We ran r2SCAN+rVV10 on AuTh2N2H in R3m and found that its calculated band gap is 1.54 eV.

When iodine pentafluoride in I4 is calculated with vdW-DF-cx, the calculated band gap is 4.91 eV.

When Mg15Os6Sb2H36 in Imm2 (start: r²SCAN) is calculated with GW (G₀W₀@r2SCAN), the calculated band gap is 3.43 eV.

We ran r²SCAN on Hg2CrO5 in P-1 and found that its calculated band gap is 1.75 eV.

When Y2Pd2Cd in P4/mbm is calculated with r²SCAN, the calculated band gap is 0.00 eV.

We ran r²SCAN on LiLuO2 in I41/amd and found that its calculated band gap is 4.62 eV.

We ran HSE on SrPb(BO3)2 in R-3 and found that its calculated band gap is 3.67 eV.

When KBiTe2 in R-3m is calculated with r²SCAN, the calculated band gap is 1.41 eV.

We ran GGA-PBE on TiAsS in Immm and found that its calculated band gap is 0.00 eV.

When scandium oxychloride in P4/nmm is calculated with HSE06+D3, the calculated band gap is 5.63 eV.

Experimentally, LaRhO3 (Pnma) has a band gap of 1.35 eV. When lanthanum rhodate in R-3c is calculated with HSE, the calculated band gap is 2.26 eV.

When LiAl3B2O8 in P2_1/c is calculated with DD-r2SCANH, the calculated band gap is 10.69 eV.

When Cs3ZnCl5 in I4/mcm is calculated with r2SCAN+rVV10, the calculated band gap is 5.07 eV.

We ran r2SCAN+rVV10 on ScCl in R-3m and found that its calculated band gap is 0.00 eV.

We ran r²SCAN on BaSc4Au3Pb in P4/nmm and found that its calculated band gap is 0.00 eV.

We ran r²SCAN on CaSc3Ge4 in Pmm2 and found that its calculated band gap is 0.00 eV.